Calculated properties

crystal & space group & theory & result \\
\hline
hexagonal Sr$_5$Rh$_3$ & P6$_3$/mcm, No. 193 & r2SCAN & d$_{NN}$(Sr–Rh) 3.04 Å \\
monoclinic C$_{15}$H$_{19}$NO$_3$ & P2$_1$, No. 4 & r²SCAN+rVV10 & d$_{NN}$(H–O) 0.97 Å; d$_{NN}$(C–H) 1.08 Å; d$_{NN}$(C–O) 1.21 Å; shortest C–C bond length 1.39 Å; d$_{NN}$(C–N) 1.47 Å \\
rhombohedral MgCu$_9$In$_2$ & R$\bar{3}$m, No. 166 & r2SCAN & shortest Cu–Cu bond length 2.45 Å; d$_{NN}$(Cu–In) 2.82 Å; d$_{NN}$(Mg–Cu) 2.86 Å \\
monoclinic ScAgSi & P2$_1$/m, No. 11 & r2SCAN & d$_{NN}$(Ag–Si) 2.56 Å; d$_{NN}$(Sc–Si) 2.74 Å \\